Computed values

SrTiN2 (space group P4/nmm) by r²SCAN+rVV10 -> volume 14.4 Å³/atom
zinc-blende gallium nitride by DFT (r2SCAN) -> density 6.11 g/cm³, energy above competing phases 7 meV/atom, cohesive energy 4.46 eV/atom; vs observed: density = 6.095 g/cm³ (zincblende); GaN (wurtzite, P63mc): cohesive energy = 4.48 eV per atom
brannerite-type MgV2O6 (space group C2/m) by r²SCAN+U+rVV10 -> bulk modulus 96 GPa
In5As4P (space group P21) by DFT (r2SCAN) -> energy of formation -0.38 eV/atom
SrCa5Cd2O8 (space group Cmmm), (010) surface by DFT (r2SCAN) -> surface energy 0.75 J/m2
AuGe16F31 (space group P1) by r²SCAN+D4 -> net moment 0.00 μB/atom
Ni7Si16 (space group Fm-3m), no spin by DFT (r2SCAN) -> density 4.67 g/cm³, cohesive energy 4.92 eV/atom, states at Fermi level 0.28 per eV per atom
K2CdGeSe4 (space group I-42m) by r²SCAN+rVV10 -> energy of formation -0.96 eV/atom